Simulation summary

1. the gas-phase reaction Ru(CO)4(N2) → Ru(CO)4 + N2: PBE0-D3(BJ) (remark: this method missed its lab check) bond dissociation enthalpy at 298 K 36.1 kJ mol⁻¹